r2SCAN gives interfacial S at coincident Cu(111)/Mo(110) (most favourable solute site, one atom per 1.11 nm² of interface, 10:8 surface-cell matching, twisted by 5.3°, Mo lattice strained 0.3% and -1.7%) (remark: an idealized interface, with no sites tried inside the Mo) a shortest S-Cu distance from the solute of 2.33 Å, a shortest S-Mo distance from the solute of 2.43 Å, a Bader charge of the S solute of -0.89 e and a Voronoi volume of the S solute of 13.1 Å³.